[r²SCAN] HF-modified H:Si0.5Ge0.5(100)-(2×1) (0.8 added HF/nm², originally one H per dimer atom), recoil ejection of F from the surface, F recoil perpendicular to and away from the surface, site 0.76 Å below the outermost atom, 1 F–Si surface bond, cell area 1.22 nm², 0 K (remark: on a coarse k-mesh that may miss the band edges): theoretical VBM–CBM gap of the slab before the recoil kick = 1.77 eV
[r²SCAN] (111) face of silicon with every top atom singly terminated by hydrogen and a subsequent HCl loading of 1.7 nm⁻², recoil ejection of SiH2 from the surface, recoil group: whole SiH2, direction: outward normal, Si-Si bonds to surface: 2, depth of group's Si below highest atom: 0.93 Å, cell: 1.15 nm², temperature: 0 K (remark: on a coarse k-mesh that may miss the band edges): theoretical VBM–CBM gap of the slab before the recoil kick = 1.53 eV